DFT-PBEsol predicts that α-NbPd3 has a heat of formation of -0.47 eV per atom.
DFT-r2SCAN gives CuHf4Pd (No. 65) a volume per atom of 19.0 Å³ per atom.
DFT-r2SCAN predicts that the (0 0 1) surface plane of Sc5Te (No. 123) has a work function of 3.81 eV.
r²SCAN+rVV10 predicts that K16ZrSi7Se8S16 (Cm) has a volume per atom of 28.3 Å³ per atom.
r²SCAN+rVV10 gives KScSe2 (R-3m) a magnetic moment of 0.00 μ_B/atom.
r²SCAN0 gives Ba24O40PSi7 (No. 119) a calculated VBM–CBM gap of 0.00 eV.
r²SCAN+rVV10 gives MnO4Pr (No. 14) a heat of formation of -2.65 eV per atom.
r²SCAN+rVV10 gives PS2Sc4 (No. 63) a D_calc of 3.52 g/cc, a formation energy with respect to competing phases of 41 meV atom⁻¹, an energy of cohesion of 5.52 eV per atom and a N(EF) of 0.62 per eV per atom.